DFT results

rhombohedral Sn5Ni5TaTi4 (R3m) / r2SCAN / Re(ε) at 633 nm 19 / imaginary part of the dielectric constant at a wavelength of 633 nm 27
monoclinic Ag2PdSr6 (P21/c) / r2SCAN / nearest-neighbour bond length d(Sr–Pd) 2.97 Å / nearest-neighbour bond length d(Sr–Ag) 3.27 Å
hexagonal PbAgSm (P63mc) / r2SCAN / ρλ figure of merit along the worst transport axis 146 ×10⁻¹⁶ Ω m²
rhombohedral Y3Se2 (R-3m) / r²SCAN+rVV10 / ρλ figure of merit along the worst transport axis 30.8 ×10⁻¹⁶ Ω m² / spin polarisation of the current 32 %
orthorhombic Sn3Nb12Sb (Pmmm) / r2SCAN / zz component of the Sb electric-field-gradient tensor in its principal axis system 0.03 ×10²¹ V/m²
orthorhombic BiPdSb (Pmn21) / r²SCAN+rVV10 / zz component of the Pd electric-field-gradient tensor in its principal axis system -0.73 ×10²¹ V/m² / asymmetry parameter η of the Pd EFG tensor 0.06 / abs(CQ) for Pd 11.6 MHz / position of the highest-frequency peak in the palladium NQR spectrum 3.49 MHz / zz component of the Bi electric-field-gradient tensor in its principal axis system 15.3 ×10²¹ V/m² / asymmetry parameter η of the Bi EFG tensor 0.32
orthorhombic Ag3Te2Se (Immm) / r2SCAN / reflectance at a wavelength of 450 nm 3 % / reflectance at a wavelength of 550 nm 85 % / reflectance at a wavelength of 633 nm 91 % / reflectance at a wavelength of 650 nm 92 %
orthorhombic SnAg2GeS4 (Ama2) / r2SCAN / abs(CQ) for Ge 14.8 MHz / position of the highest-frequency peak in the germanium NQR spectrum 2.36 MHz
4H-BaRuO3 (P63/mmc) / r2SCAN / 5p orbital population per Ba atom (occupied states) 5.9 / normalized first moment of the occupied Ba 5p projected density of states about EF -12.45 eV / 4d orbital population per Ru atom (occupied states) 5.9 / normalized first moment of the occupied Ru 4d projected density of states about EF -4.06 eV / 2p orbital population per O atom (occupied states) 4.9 / normalized first moment of the occupied O 2p projected density of states about EF -4.29 eV
rhombohedral CaK4Cl6 (R-3c) / r²SCAN+rVV10 / zz component of the Ca electric-field-gradient tensor in its principal axis system -0.058 ×10²¹ V/m² / asymmetry parameter η of the Ca EFG tensor 0.00 / abs(CQ) for Ca 0.057 MHz / position of the highest-frequency peak in the calcium NQR spectrum 0.012 MHz / zz component of the Cl electric-field-gradient tensor in its principal axis system 1.33 ×10²¹ V/m² / asymmetry parameter η of the Cl EFG tensor 0.89
orthorhombic AuCaBaSi3 (Fmmm) / r2SCAN / Re(ε) at 633 nm 12 / imaginary part of the dielectric constant at a wavelength of 633 nm 14
triclinic C14H22Cl4N2NiO10 (P-1) / r²SCAN+rVV10 / zz component of the N electric-field-gradient tensor in its principal axis system -6.81 ×10²¹ V/m² / asymmetry parameter η of the N EFG tensor 0.08 / abs(CQ) for N 3.36 MHz / position of the highest-frequency peak in the nitrogen NQR spectrum 2.59 MHz / zz component of the Ni electric-field-gradient tensor in its principal axis system -3.15 ×10²¹ V/m² / asymmetry parameter η of the Ni EFG tensor 0.60
monoclinic PdLa2S3 (C2/c) / r²SCAN+rVV10 / effective mass of holes at 4° to the c-axis 0.34 mₑ / effective mass of holes in the b direction 2.3 mₑ / hole effective mass at 4° from the a* axis 5.2 mₑ
NaLiMoBr6 (P-31c) / r²SCAN+U+rVV10 / electron DOS mass mde 0.51 mₑ / Nc at 300 K 9.2e+18 cm⁻³ / gap to the next-higher conduction band in the same spin channel 0.14 eV / E_CBM(opposite spin) − E_CBM 1.89 eV / hole mass 1.8 mₑ / effective hole mass for density of states calculations 2.3 mₑ
monoclinic MnAs2 (C2/m) / r2SCAN / magnetic moment per atom 0.0 μB per atom
tetragonal NiMg2 (I4/mmm) / r2SCAN / abs(CQ) for Ni 5.26 MHz / position of the highest-frequency peak in the nickel NQR spectrum 2.63 MHz
triclinic C11H12ClO4P (P-1) / r²SCAN+rVV10 / effective mass of holes at 12° to the c-axis 6.5 mₑ / hole effective mass along a direction 27° from [1−10] 14 mₑ
tetragonal Cu3ErBa2O6 (P4/mmm) / r²SCAN shifted to the HSE06 gap / refractive index in the long-wavelength limit 2.18 / high-frequency relative permittivity 4.75 / n(589 nm) 2.30 / birefringence in the long-wavelength limit 0.329 / Δn at 589 nm 0.436 / E_onset (direct absorption, α = 1/μm) 3.09 eV
tetragonal AlAc2KO5 (I4/mcm) / r2SCAN / electron band mass 0.49 mₑ
monoclinic Cu2FrCl6 (C2/m) / HSE06 / largest unsigned sphere-projected magnetic moment among copper sites 0.45 μB
EuGeN2 (I-42d) / r2SCAN / electron band mass 0.32 mₑ
Ag2Cr2O7 (P-1) / r2SCAN / nearest-neighbour bond length d(Cr–O) 1.60 Å / nearest-neighbour bond length d(Ag–O) 2.27 Å
orthorhombic HoPrS3 (Cmcm) / r2SCAN / mean atomic volume 24 Å3/atom
monoclinic Fe4ZnF12 (C2/m) / HSE06 / theoretical energy band gap 1.6 eV
TiTa3S6 (P6322) / r2SCAN / d ln μ/d ln V of the magnetic moment μ 1.20 / bulk modulus (K) 100 GPa
cubic ZnFe7 (Fm-3m) / r2SCAN / formation energy from the elements 0.1 eV per atom
tetragonal Pd9CrZr2 (P4/mmm) / r2SCAN / shear modulus of elasticity 80.1 GPa / Young's modulus of elasticity 208 GPa / Poisson's ratio 0.30 / crystal density 10.5 g/cm^3 / bulk modulus (K) 174 GPa / universal anisotropy 0.33
CuSb(PO4)2 (P21/m) / r2SCAN / 3d orbital population per Cu atom (occupied states) 9.2 / occupied Cu 3d band center relative to the valence band maximum -2.85 eV / 5s orbital population per Sb atom (occupied states) 1.3 / occupied Sb 5s band center relative to the valence band maximum -7.95 eV / 5p orbital population per Sb atom (occupied states) 1.2 / occupied Sb 5p band center relative to the valence band maximum -7.15 eV
double perovskite strontium copper tellurate / r2SCAN / 2p orbital population per O atom (occupied states) 5.2 / occupied O 2p band center relative to the valence band maximum -2.83 eV
monoclinic FeCuY2O6 (P21/c) / r²SCAN+U / μ0M 0.31 T
monoclinic CdRb3F6 (P21/c) / HSE06 / theoretical smallest direct gap 0.52 eV
cubic NiCoTiSi (F-43m) / r2SCAN / magnetic moment per atom 0.0 μB per atom